Calculated properties

Q: What does r2SCAN+rVV10 give for (Mg, Mo) co-doped monoclinic ZrO2 (P21/c) with 3.12% Mg and 3.12% Mo on the cation sites (cell and ions relaxed to zero stress, single Zr30MgMoO64 SQS cell)?
A: The average Bader charge of Mo is 2.85 e.